When the reaction N-H* + N-Si(NH2)3* → (N)2Si(NH2)2* + NH3 (condensation; following N-H* + SiCl4 → N-SiCl3* + HCl and then N-SiCl3* + NH3 → N-SiCl2(NH2)* + HCl and then N-SiCl2(NH2)* + NH3 → N-SiCl(NH2)2* + HCl and then N-SiCl(NH2)2* + NH3 → N-Si(NH2)3* + HCl; the grafted Si is bonded to one NH of the surface) on β-Si3N4(0001) with 6.0 NH2 and 6.0 NH per nm² (1.50 nm² cell) is calculated with HSE06-D3(BJ)//r2SCAN+rVV10 (remark: not checked against measurements; includes a rearrangement after desorption; the by-product is still bonded), the desorption energy of the gas-phase product is -1.17 eV. When the etch step (*O)3Si(OSi(CH3)3) + HF(g) + H2O(g) → (*O)2SiF(OSi(CH3)3) + *OH + H2O(g) (HF breaking the Si-O back bond, with H2O as the proton's relay) on amorphous SiO2 surface with OSiMe3 and OH coverages of 2.1 and 2.1 nm⁻², respectively (surface Si with pre-reaction bonds to O of 1.59, 1.61, 1.65 and 1.65 Å, of which the 1.61 Å one breaks, lateral cell area 1.45 nm²) is calculated with RPBE//r2SCAN+rVV10 (remark: not checked against measurements; a better way to the gas may need less; one patch of a glass that a learned potential made; one site of one small amorphous model), the desorption energy of the gas-phase product is 0.14 eV.